First-principles data

formula & space group & theory & result \\
\hline
YSc$_2$CuAl$_3$Ge$_2$ & Amm2 & r2SCAN meta-GGA & mean Bader charge (Y) 1.53 e; mean Bader charge (Sc) 1.49 e; mean Bader charge (Cu) -2.23 e; mean Bader charge (Al) 0.76 e; mean Bader charge (Ge) -2.29 e \\
Nb-W-Cr-Mn compound NbWCrMn & F$\bar{4}$3m & r2SCAN meta-GGA & colour CIELAB (L*) 83; colour CIELAB (a*) 1; colour CIELAB (b*) 2; colour CIELAB (C*) 2 \\
Fr3Ca2I2Br5 & I4/mmm & r²SCAN+rVV10 & field gradient Vzz (Ca) 0.041 ×10²¹ V/m²; field gradient's asymmetry (Ca) 0.00; quadrupole coupling size (Ca) 0.041 MHz; highest NQR line (Ca) 0.009 MHz; field gradient Vzz (I) 6.82 ×10²¹ V/m²; field gradient's asymmetry (I) 0.00 \\
strontium palladium gallium antimonide Sr$_2$Pd$_4$Ga$_3$Sb & P$\bar{4}$m2 & r2SCAN meta-GGA & states at the Fermi level 0.37 per eV per atom \\